{"compound": "Si₀.₅Ge₀.₅(100)-2×1 capped with one Cl per dimer atom", "system": "etch step (*Ge)(*Si)GeCl2 + Cl(g) → (*Ge)GeCl3 + *Si• (Cl• breaking the Ge-Si back bond, from the Ge side; once the site has reacted with 1 Cl2), at a site where one Ge atom starts bonded to Cl at 2.18, Cl at 2.27, Si at 2.44, Ge at 2.53 Å, 1.22 nm² cell", "method": "transition-state theory on HSE06-D3(BJ)//r²SCAN+rVV10 with a CCSD(T) cluster correction", "remark": "this method missed its lab check on barriers; includes the strain of a crowded layer; one random arrangement of the alloy; semilocal DFT tends to lower or remove radicals' barriers; the path was followed in a higher electronic state; the saddle may be that of another motion; without the halogen atom's spin-orbit coupling", "common logarithm of the reaction frequency per free site in s⁻¹ at 25 °C, gas supplied at 1 Torr": 4.1, "common logarithm of the reaction frequency per free site in s⁻¹ at 250 °C, gas supplied at 1 Torr": 4.2, "common logarithm of the reaction frequency per free site in s⁻¹ at 600 °C, gas supplied at 1 Torr": 4.2}